First-principles data

InGaZnO4 in a low-density amorphous state at 5.24 g/cm³, Zn atom (bonded to 5 O; 2.49 Å from the defect) at interstitial H (charge +1; as a hydroxyl; nearest metals Ga at 2.4 Å, Zn at 2.5 Å, In at 2.9 Å, Zn at 2.9 Å and Zn at 3.0 Å) | LAK on r2SCAN geometries (remark: such values missed their lab check; a learned potential made the glass; includes a lasting rearrangement of the glass) | ⁶⁷Zn quadrupolar coupling constant C_Q: 14.7 MHz